* Ni2NbHf (space group P4/mmm): r2SCAN meta-GGA volume 15.1 Å³ per atom
* CrZr4O8 (space group P21212): r2SCAN meta-GGA largest atomic moment 2.68 μB, magnetisation 0.00 T, size of the spin polarisation at Fermi level 0.00 %, lead of parallel spins over the best other order -563.7 meV per magnetic atom
* montroseite vanadium oxyhydroxide: r2SCAN+U gain of a spin spiral over the lowest collinear order 0.0 meV per magnetic atom, twist of the spin spiral 0 ° per nm, angle from collinear of the spiral's nearest spins that turn 0.00 °, share of a twist's cost that competing couplings take away 65 %
* ZnIn2P2Te (space group Imm2): r2SCAN+rVV10 shear modulus 30 GPa, Young's modulus 78 GPa
* SnZrNiO6 (space group P6322): r2SCAN+U+rVV10 largest atomic moment 1.46 μB, magnetisation 0.00 T
* AlAg3Ge2 (space group Pmma): r2SCAN meta-GGA formation energy 0.01 eV per atom
* NiGaCrO4 (space group Imma): r2SCAN+U formation energy -2.02 eV per atom
* Bi3AgRhTiCa (space group Pmm2): r2SCAN meta-GGA net magnetic moment 0.00 μB per atom
* Zn4Rh3Co (space group Im-3m), double counting: fixed, bands: r2scan, kelvin: 600: r2SCAN+DMFT at 600 K with a fixed double counting, paramagnetic paramagnet's gap by DMFT 0.0 eV, paramagnet's largest lasting local moment along one axis by DMFT 1.10 μB, largest instantaneous local moment along one axis by DMFT 1.56 μB
* TiScO3 (space group R-3): r2SCAN meta-GGA (remark: the magnetic order is undecided) largest atomic moment 0.61 μB, magnetisation 0.21 T, lead of parallel spins over the best other order 1 meV per magnetic atom
* Ta4N5 (space group I4/m): r2SCAN meta-GGA tensile strain at the peak stress 12 %, ideal tensile strength along c 41.6 GPa
* Mn3MgTe6 (space group P-31c): r2SCAN meta-GGA density 5.78 g/cm³, energy above competing phases 74 meV/atom, cohesive energy 3.01 eV/atom, states at Fermi level 0.41 per eV per atom
* InMoO3 (space group P-1): r2SCAN meta-GGA largest atomic moment 1.17 μB, magnetisation 0.00 T, lead of parallel spins over the best other order -142 meV per magnetic atom
* Fe3Sb2O4Br4 (space group Cmce): r2SCAN+U+rVV10 theoretical band gap 2.34 eV
* alpha-MnMoO4-type chromium vanadate: r2SCAN+U bulk modulus 163 GPa [expt.: CrVO4 (CrVO4-type, Cmcm): bulk modulus = 63 GPa]
* 1T-titanium ditelluride (space group P-3m1): r2SCAN+rVV10 density 6.14 g/cm³, cohesive energy 4.14 eV/atom, states at Fermi level 0.416 per eV per atom [expt.: density = 6.28 g/cm³, cohesive energy = 3.84 eV per atom (heats of formation)]
* Mn2LiF9 (space group P321): r2SCAN meta-GGA energy to give off F2 3.22 eV per molecule, mass that the first step gives off as F2 9.9 %
* Cr2Nb5O4 (space group I4/mmm), double counting: following, bands: r2scan, kelvin: 600: r2SCAN+DMFT at 600 K, paramagnetic paramagnet's gap by DMFT 0.0 eV, mass enhancement by DMFT 1.17, electronic heat capacity coefficient γ by DMFT, per formula unit 15.7 mJ/(mol K²), lasting local moment by DMFT 0.16 μB, instantaneous local moment by DMFT 1.77 μB
* NbO(PO4) (niobium oxyphosphate) (space group Cc): r2SCAN meta-GGA formation energy -2.68 eV per atom
* TiMg3O5 (space group Cmcm): r2SCAN meta-GGA density 3.59 g/cm³, energy above competing phases 23 meV/atom, cohesive energy 5.77 eV/atom
* Nb2Cu3N3S (space group Amm2): r2SCAN+rVV10 theoretical band gap 0.00 eV
* GaHF4 (space group P-1): r2SCAN+rVV10 theoretical band gap 6.10 eV
* Li2LaFe4As4 (space group I4/mmm), (001) surface: r2SCAN meta-GGA work function 2.86 eV
* PdSi3 (space group Cmcm), spin-restricted: r2SCAN meta-GGA volume 18.4 Å³ per atom